Calculations on Hf4SSeTe6 (space group Pm, no. 6) with r2SCAN+D3(BJ)-ATM yield a heat of formation of -0.99 eV/atom.
With evGW0@r2SCAN, we obtain for BaAu2SnSe3S (space group P1, no. 1) a computed E_gap of 2.09 eV.